DFT results

Calculations on Si-Cl scission by OH⁻ (aq., Si(SiH3)3-Cl cluster for post-halogen-etch Si) (2 extra explicit H2O, [etchant] = 1 M, direct route, no adduct) with ωB97M-V/C-PCM//B3LYP-D4 (remark: this method missed its lab check) yield a Gibbs energy of the reactant complex relative to the separated reactants (25 °C) of 33.9 kJ/mol and a Gibbs energy of the product complex relative to the separated reactants (25 °C) of -104.4 kJ/mol.